First-principles data

Compound; Space group; Case; Method; Remark; E_surf [J m⁻²]
InTe; R3m; (0001) surface; r2SCAN+rVV10; -; 0.12
orthorhombic BaZn₂O₃(010); #63; -; r2SCAN; -; 0.82
monoclinic TlGe₃SbTe₅(201); #8; -; r2SCAN+rVV10; -; 0.35
Zr9O2N4; C2/m; (10-2) surface; r2SCAN; -; 1.81
orthorhombic Sr₂Ga₂O₅(001); #61; -; r2SCAN; -; 1.19
ThAl3; P63/mmc; (30-31) surface; r2SCAN; -; 1.31
tetragonal TbFeSi(001); #129; -; r2SCAN+rVV10; -; 0.98
Ag8BiGa7Se8S8; P1; (-111) surface; r2SCAN; -; 0.36
orthorhombic Sc₂Ni₂Si(013); #71; spin-paired calculation; PBEsol; -; 1.72
YAlSe3; Pm; (101) surface; r2SCAN; -; 0.39
MgBeSe2; I-42d; (110) surface; r2SCAN; -; 0.51
orthorhombic Sr₃Rh₂Sn₇(100); #65; -; r2SCAN; -; 0.71
trigonal In₂TeO₆(101̄1); #150; -; r2SCAN; may be polar; 1.34
tetragonal MgZr₂Be₂(110); #127; -; r2SCAN; -; 1.81
Gd4CCl5; C2/m; (001) surface; r2SCAN; -; 0.26
hexagonal Ga₄SiC₄(202̄1); #186; -; r2SCAN; may be polar; 1.66
Sb5Se5S2; C2/m; (201) surface; r2SCAN+D4; perhaps lowered by a distortion; 0.24
hexagonal Nb₂PdAl₃(202̄1); #194; -; r2SCAN; -; 2.19
trigonal AgScSe₂(011̄2); #156; -; r2SCAN+rVV10; -; 0.52
monoclinic GaSi₃C₃N(013); #6; -; r2SCAN; -; 2.63
rhombohedral BiFe(BO₃)₂(101̄4); #148; -; r2SCAN+U; -; 0.56
hexagonal HoPdIn(202̄1); #189; -; r2SCAN; -; 1.22
orthorhombic Bi₃₁CrO₃₂Se₁₆(112); #35; -; r2SCAN; -; 0.47
monoclinic La₅AgTe₄(311̄); #12; -; r2SCAN; -; 0.68